First-principles data

- Hg4ZnTe5 (space group R3m), (01-12) surface, ending in half a plane of Hg over Te, Hg, Te, Hg, Te, Hg and Te: r2SCAN+rVV10 vacuum work function 5.3 eV